We ran r2SCAN meta-GGA on substitutional Mo on Al sites at the Σ3 (112)[1-10] STGB in CsCl-structured RuAl (solute coverage 4.59 atoms/nm²) and found that its nearest-neighbor Mo-Ru distance (shortest) is 2.56 Å, its nearest-neighbor Mo-Al distance (shortest) is 3.00 Å, its Bader charge of the Mo solute is 0.81 e and its change in grain boundary normal expansion with respect to the clean boundary is 0.10 Å.